Simulation summary

| compound | symmetry | system | functional | remark | net moment [μB per atom] |
|---|---|---|---|---|---|
| orthorhombic MnSnPb | #46 | - | DFT-PBEsol | - | 0.84 |
| Nd2Fe2O3Se2 | I4/mmm | - | DFT-PBEsol | - | 1.45 |
| monoclinic SrCuMnTe₃ | #11 | (001) face, 9.0 Å film | DFT-HSE06 | - | 0.69 |
| monoclinic FeCo₂ | #12 | (110) face, 3.4 Å film | DFT-HSE06 | - | 2.33 |
| hexagonal MnFe₆Ge₆ | #191 | - | DFT-PBEsol | - | 0.93 |
| monoclinic KEuPdO₃ | #12 | (100) face, 6.3 Å film | DFT-HSE06 | - | 1.00 |
| tetragonal CoPtCu₂ | #99 | (110) face, 3.8 Å film | PBEsol+SOC | - | 0.55 |
| Pt2PdNi3 | P3m1 | - | DFT-PBEsol | - | 0.49 |
| trigonal Fe₇GaAl₄ | #164 | - | mBEEF | - | 1.25 |
| Ti₂Al | - | slab cut parallel to the (010) plane, about 9 Å thick, with Cd for the outermost Al | DFT-r2SCAN | - | 0.19 |
| hexagonal UAu₂ | #191 | (101̄0) face, 4.1 Å film | GAM | not the ground state | 1.38 |
| hexagonal Co₃Ni₃Cu | #176 | - | DFT-HSE06 | - | 1.19 |
| trigonal Ba₂SrFe₂PbO₉ | #164 | - | PBEsol+SOC | - | 0.51 |
| PrCu2Sn2 | P4/nmm | (100) surface, 6.6 Å film | PBEsol+SOC | - | 0.46 |
| tetragonal RuNi₈ | #139 | (101) face, 12.7 Å film | DFT-HSE06 | - | 1.01 |
| rhombohedral Mn₂Cr₃AlSe₈ | #166 | - | MS-PBEl | - | 1.36 |
| rhombohedral BaOsF₆ | #148 | (112̄0) face, 11.2 Å film | AM05 | - | 0.25 |
| tetragonal MnPd₆Sb | #123 | - | DFT-r2SCAN | - | 0.61 |
| rhombohedral NdTlSe₂ | #166 | - | DFT-r2SCAN | not the ground state | 0.75 |
| monoclinic Nb₃ReSe₈ | #8 | - | mBEEF | - | 0.00 |
| tetragonal Rb₂MoCl₄Br₂ | #139 | - | DFT-HSE06 | - | 0.22 |
| MnPbTeO6 | P312 | (11-20) surface, 10.2 Å film | DFT-PBEsol | not the ground state | 0.33 |
| FeCo6Ga3 | P21/m | (010) surface, 6.0 Å film | DFT-r2SCAN | - | 1.22 |
| monoclinic NaNiO₂ | #14 | - | DFT-PBEsol | - | 0.25 |
| orthorhombic Mn₅Co | #65 | - | DFT (LDA) | - | 0.09 |
| Ir4CoAl5 | P4/mmm | (110) surface, 8.4 Å film | DFT (LDA) | - | 0.00 |
| orthorhombic Cs₂RbMnO₄ | #44 | - | r2SCAN+rVV10 | - | 0.25 |
| monoclinic MnPtSe₄ | #12 | ultrathin sheet, 2 layers | DFT (LDA) | not the ground state | 0.48 |
| tetragonal FeSn₄ | #124 | (101) face, 8.5 Å film | DFT-r2SCAN | - | 0.43 |
| Heusler MnRu₂Sn | - | - | DFT-PBEsol | not the ground state | 0.77 |
| orthorhombic BiMnO₃ | - | (001) face, 5.4 Å film | DFT-HSE06 | - | 0.80 |
| Mn2Ga5 | - | (100) film, about 9 Å thick, with Al for the outermost Ga | DFT-r2SCAN | - | 0.84 |